Calculated properties

2H-AlN, Al-site Si adjacent to Al-site Be by DFT-HSE06 → (0/1+) thermodynamic transition level above the valence band edge 0.46 eV, (0/1+) thermodynamic transition level below the conduction band edge 5.13 eV
Ca2MgSi2O7 [P21/c], (10-1) surface, ending in half a plane of O over Ca, half a plane of O and Mg, from the bulk band edges by DFT-HSE06 → EA 0.11 eV
tetragonal SnO, dilute Sn-site Zr by r²SCAN+rVV10 (remark: with a chemical potential of 0.0 eV for the replaced atom) → ΔH_sol (elemental solute reference) -2.14 eV
B2 MgLa(111) surface, terminated by half a layer of Mg over La by DFT-r2SCAN → surface energy γ 0.96 J/m2